HSE06 hybrid DFT run on rutile stannic oxide (P4_2/mnm, tetragonal), carbon substituting for oxygen (C_O), spin-polarized, total moment 0 μB at charge state +6 and 1 μB at charge state +5 (remark: it has rearranged away from the named sites; the same atoms are lower as another defect; one charge is never the lowest (negative U); an unsure charge correction; such values missed their lab check) finished: energy released on relaxing charge state +6 from the equilibrium geometry of charge state +5 to its own = 0.86 eV, Huang–Rhys S of the final charge state +6 after a vertical transition at the geometry of charge state +5 = 30, ħΩ (charge +6, +6/+5 configuration coordinate) = 22 meV, ħΩ (charge +5, +6/+5 configuration coordinate) = 18 meV
DD-r2SCAN run on 4H-silicon carbide, nitrogen–nitrogen defect pair (N_C–N_i), at a hexagonal (h) C lattice site, total spin moment 1 μB in the +1 charge state and 0 μB in the 0 charge state, a metastable rather than ground state in the +1 charge state (remark: such values missed their lab check) finished: energy released on relaxing charge state +1 from the equilibrium geometry of charge state 0 to its own = 0.50 eV, Huang–Rhys S of the final charge state +1 after a vertical transition at the geometry of charge state 0 = 7.0, ħΩ (charge +1, +1/0 configuration coordinate) = 66 meV, energy released on relaxing charge state 0 from the equilibrium geometry of charge state +1 to its own = 0.55 eV, Huang–Rhys S of the final charge state 0 after a vertical transition at the geometry of charge state +1 = 7.2, ħΩ (charge 0, +1/0 configuration coordinate) = 71 meV
HSE06 hybrid DFT run on α-aluminium oxide, germanium substituting for aluminum (Ge_Al), spin-polarized, total moment 1 μB at charge state 0 and 0 μB at charge state -1 (remark: one charge is never the lowest (negative U); such values missed their lab check) finished: energy released on relaxing charge state 0 from the equilibrium geometry of charge state -1 to its own = 1.66 eV, Huang–Rhys S of the final charge state 0 after a vertical transition at the geometry of charge state -1 = 29, ħΩ (charge 0, 0/-1 configuration coordinate) = 51 meV, energy released on relaxing charge state -1 from the equilibrium geometry of charge state 0 to its own = 1.78 eV, Huang–Rhys S of the final charge state -1 after a vertical transition at the geometry of charge state 0 = 31, ħΩ (charge -1, 0/-1 configuration coordinate) = 50 meV
DD-r2SCAN run on ordered Hf0.5Zr0.5O2 (Pc, monoclinic), oxygen–zirconium divacancy (V_O–V_Zr), O site, CN = 2 Hf + 1 Zr, ⟨d⟩ = 2.11 Å, M = 1 μB (q = +1) and 0 μB (q = 0), metastable geometry for q = 0 (remark: such values missed their lab check) finished: energy released on relaxing charge state +1 from the equilibrium geometry of charge state 0 to its own = 1.56 eV, Huang–Rhys S of the final charge state +1 after a vertical transition at the geometry of charge state 0 = 39, ħΩ (charge +1, +1/0 configuration coordinate) = 36 meV, energy released on relaxing charge state 0 from the equilibrium geometry of charge state +1 to its own = 1.65 eV, Huang–Rhys S of the final charge state 0 after a vertical transition at the geometry of charge state +1 = 38, ħΩ (charge 0, +1/0 configuration coordinate) = 39 meV
HISS run on wurtzite GaN (P63mc), Fe on Ga's site next to In on Ga's site, net spin 4 μB at charge +1 and 5 μB at charge 0 (remark: from an extrapolated curve; such values missed their lab check) finished: energy released on relaxing charge state +1 from the equilibrium geometry of charge state 0 to its own = 0.40 eV, Huang–Rhys S of the final charge state +1 after a vertical transition at the geometry of charge state 0 = 7.6
DD-r2SCAN run on baddeleyite-type hafnium dioxide, sulfur–vacancy defect pair (S_O–V_O), O sites with 3 Hf ligands, mean bond length 2.08 Å, and 3 Hf ligands, mean bond length 2.08 Å, net spin moment 1 μB when the charge is +3 and 0 μB when it is +2, metastable geometry at charge +3 (remark: it has rearranged away from the named sites; one charge is never the lowest (negative U); such values missed their lab check) finished: energy released on relaxing charge state +3 from the equilibrium geometry of charge state +2 to its own = 1.04 eV, Huang–Rhys S of the final charge state +3 after a vertical transition at the geometry of charge state +2 = 33, ħΩ (charge +3, +3/+2 configuration coordinate) = 25 meV, energy released on relaxing charge state +2 from the equilibrium geometry of charge state +3 to its own = 1.28 eV, Huang–Rhys S of the final charge state +2 after a vertical transition at the geometry of charge state +3 = 39, ħΩ (charge +2, +3/+2 configuration coordinate) = 28 meV
HISS run on hafnium orthosilicate (I4_1/amd, tetragonal), antimony substituting for hafnium (Sb_Hf), spin-polarized, total moment 1 μB at charge state 0 and 0 μB at charge state -1 (remark: one charge is never the lowest (negative U); such values missed their lab check) finished: energy released on relaxing charge state 0 from the equilibrium geometry of charge state -1 to its own = 1.25 eV, Huang–Rhys S of the final charge state 0 after a vertical transition at the geometry of charge state -1 = 22, ħΩ (charge 0, 0/-1 configuration coordinate) = 50 meV, energy released on relaxing charge state -1 from the equilibrium geometry of charge state 0 to its own = 1.36 eV, Huang–Rhys S of the final charge state -1 after a vertical transition at the geometry of charge state 0 = 24, ħΩ (charge -1, 0/-1 configuration coordinate) = 50 meV
r2SCAN meta-GGA run on silicon, boron–silicon defect pair (B_Si–Si_i), spin-polarized, total moment 0 μB at charge state +1 and 1 μB at charge state 0 (remark: one charge is never the lowest (negative U); such values missed their lab check) finished: energy released on relaxing charge state +1 from the equilibrium geometry of charge state 0 to its own = 0.64 eV, Huang–Rhys S of the final charge state +1 after a vertical transition at the geometry of charge state 0 = 22, ħΩ (charge +1, +1/0 configuration coordinate) = 29 meV, ħΩ (charge 0, +1/0 configuration coordinate) = 21 meV
DD-r2SCAN run on IGZO (P2/m, monoclinic), gallium–vacancy defect pair (Ga_Zn–V_In), ordered cation arrangement, at the In site with 6 O nearest neighbours, mean distance 2.19 Å, net magnetization 1 μB in charge state +1 and 2 μB in charge state 0, metastable structure in charge state +1 (remark: may be a broken-symmetry spin state; one charge is never the lowest (negative U); the same atoms are lower as another defect; such values missed their lab check) finished: energy released on relaxing charge state +1 from the equilibrium geometry of charge state 0 to its own = 1.32 eV, Huang–Rhys S of the final charge state +1 after a vertical transition at the geometry of charge state 0 = 43, ħΩ (charge +1, +1/0 configuration coordinate) = 27 meV, energy released on relaxing charge state 0 from the equilibrium geometry of charge state +1 to its own = 1.44 eV, Huang–Rhys S of the final charge state 0 after a vertical transition at the geometry of charge state +1 = 41, ħΩ (charge 0, +1/0 configuration coordinate) = 31 meV
HSE06 hybrid DFT run on β-Ga2O3 (C2/m), S on O's site next to a vacancy of Ga, on the Ga site with 4 O neighbours at a mean 1.84 Å and the O site with 3 Ga neighbours at a mean 1.91 Å, net spin 0 μB at charge -1 and 1 μB at charge -2, in a metastable form at charge -1 (remark: the same atoms are lower as another defect; a lower electronic state was found; one charge is never the lowest (negative U); from an extrapolated curve; such values missed their lab check) finished: energy released on relaxing charge state -2 from the equilibrium geometry of charge state -1 to its own = 3.12 eV
r2SCAN meta-GGA run on c-indium sesquioxide, selenium substituting for oxygen (Se_O), spin-polarized, total moment 0 μB at charge state +2 and 1 μB at charge state +1 (remark: one charge is never the lowest (negative U); such values missed their lab check) finished: energy released on relaxing charge state +2 from the equilibrium geometry of charge state +1 to its own = 1.47 eV, Huang–Rhys S of the final charge state +2 after a vertical transition at the geometry of charge state +1 = 45, ħΩ (charge +2, +2/+1 configuration coordinate) = 30 meV, ħΩ (charge +1, +2/+1 configuration coordinate) = 18 meV
DD-r2SCAN run on gallium(III) arsenide, beryllium–vacancy defect pair (Be_Ga–V_Ga), N↑ − N↓ equivalent to 3 μB at q = -1 and 2 μB at q = -2, higher-lying local minimum at q = -1 (remark: the spin is unsure; the pair isn't bound at some charges; from an extrapolated curve; such values missed their lab check) finished: energy released on relaxing charge state -1 from the equilibrium geometry of charge state -2 to its own = 0.14 eV, Huang–Rhys S of the final charge state -1 after a vertical transition at the geometry of charge state -2 = 12
r2SCAN meta-GGA run on indium(III) phosphide, sodium substituting for indium (Na_In), spin-polarized, total moment 0 μB at charge state 0 and 1 μB at charge state -1 (remark: the spin is unsure; one charge would lose its carrier to a band; from an extrapolated curve; such values missed their lab check) finished: energy released on relaxing charge state 0 from the equilibrium geometry of charge state -1 to its own = 0.34 eV, energy released on relaxing charge state -1 from the equilibrium geometry of charge state 0 to its own = 1.66 eV
HISS run on monoclinic zirconium oxide, magnesium substituting for zirconium (Mg_Zr), spin-polarized, total moment 0 μB at charge state 0 and 1 μB at charge state -1 (remark: a lower electronic state was found; one charge is never the lowest (negative U); from an extrapolated curve; such values missed their lab check) finished: energy released on relaxing charge state -1 from the equilibrium geometry of charge state 0 to its own = 4.68 eV
DD-r2SCAN run on cubic boron arsenide, bismuth substituting for boron (Bi_B), spin-polarized, total moment 1 μB at charge state +1 and 0 μB at charge state 0 (remark: such values missed their lab check) finished: energy released on relaxing charge state +1 from the equilibrium geometry of charge state 0 to its own = 0.21 eV, Huang–Rhys S of the final charge state +1 after a vertical transition at the geometry of charge state 0 = 22, ħΩ (charge +1, +1/0 configuration coordinate) = 10 meV, energy released on relaxing charge state 0 from the equilibrium geometry of charge state +1 to its own = 0.08 eV, Huang–Rhys S of the final charge state 0 after a vertical transition at the geometry of charge state +1 = 9.6, ħΩ (charge 0, +1/0 configuration coordinate) = 9 meV
r2SCAN meta-GGA run on wurtzite ZnO (P63mc), Sn on Zn's site next to interstitial H, net spin 0 μB at charge +3 and 1 μB at charge +2, in a metastable form at charge +3 (remark: one charge is never the lowest (negative U); the pair isn't bound at some charges; such values missed their lab check) finished: energy released on relaxing charge state +3 from the equilibrium geometry of charge state +2 to its own = 1.68 eV
HISS run on ZrSiO4 (I41/amd), P on Si's site, net spin 1 μB at charge -2 and 0 μB at charge -3, in a metastable form at charge -3 (remark: one charge is never the lowest (negative U); a lower electronic state was found; such values missed their lab check) finished: energy released on relaxing charge state -2 from the equilibrium geometry of charge state -3 to its own = 1.40 eV, Huang–Rhys S of the final charge state -2 after a vertical transition at the geometry of charge state -3 = 30, ħΩ (charge -2, -2/-3 configuration coordinate) = 42 meV, energy released on relaxing charge state -3 from the equilibrium geometry of charge state -2 to its own = 1.35 eV, Huang–Rhys S of the final charge state -3 after a vertical transition at the geometry of charge state -2 = 31, ħΩ (charge -3, -2/-3 configuration coordinate) = 37 meV
HISS run on germanium, arsenic–vacancy pair (E center) (As_Ge–V_Ge), spin-polarized, total moment 1 μB at charge state 0 and 0 μB at charge state -1 (remark: the spin is unsure; a lower electronic state was found; such values missed their lab check) finished: energy released on relaxing charge state 0 from the equilibrium geometry of charge state -1 to its own = 0.20 eV, Huang–Rhys S of the final charge state 0 after a vertical transition at the geometry of charge state -1 = 16, ħΩ (charge 0, 0/-1 configuration coordinate) = 12 meV, energy released on relaxing charge state -1 from the equilibrium geometry of charge state 0 to its own = 0.23 eV, Huang–Rhys S of the final charge state -1 after a vertical transition at the geometry of charge state 0 = 16, ħΩ (charge -1, 0/-1 configuration coordinate) = 14 meV
HISS run on zincblende Si0.5Ge0.5, silver substituting for silicon (Ag_Si), ordered compound, not a random alloy, M_tot(q = +1) = 2 μB, M_tot(q = 0) = 1 μB (remark: the spin is unsure; such values missed their lab check) finished: energy released on relaxing charge state +1 from the equilibrium geometry of charge state 0 to its own = 0.07 eV, Huang–Rhys S of the final charge state +1 after a vertical transition at the geometry of charge state 0 = 4.9, ħΩ (charge +1, +1/0 configuration coordinate) = 15 meV, energy released on relaxing charge state 0 from the equilibrium geometry of charge state +1 to its own = 0.07 eV, Huang–Rhys S of the final charge state 0 after a vertical transition at the geometry of charge state +1 = 4.9, ħΩ (charge 0, +1/0 configuration coordinate) = 14 meV
DD-r2SCAN run on beta-Si3N4 (P63/m), Ge on Si's site next to interstitial H, net spin 0 μB at charge +1 and 1 μB at charge 0 (remark: it has rearranged away from the named sites; one charge is never the lowest (negative U); from an extrapolated curve; such values missed their lab check) finished: energy released on relaxing charge state 0 from the equilibrium geometry of charge state +1 to its own = 3.48 eV
HISS run on C (Fd-3m), B on C's site next to interstitial H, net spin 0 μB at charge 0 and 1 μB at charge -1 (remark: the pair isn't bound at some charges; such values missed their lab check) finished: energy released on relaxing charge state 0 from the equilibrium geometry of charge state -1 to its own = 1.70 eV
r2SCAN meta-GGA run on bixbyite yttrium(III) oxide, nitrogen substituting for oxygen (N_O), spin-polarized, total moment 2 μB at charge state +3 and 1 μB at charge state +2 (remark: it has rearranged away from the named sites; one charge is never the lowest (negative U); from an extrapolated curve; such values missed their lab check) finished: energy released on relaxing charge state +3 from the equilibrium geometry of charge state +2 to its own = 1.05 eV, Huang–Rhys S of the final charge state +3 after a vertical transition at the geometry of charge state +2 = 25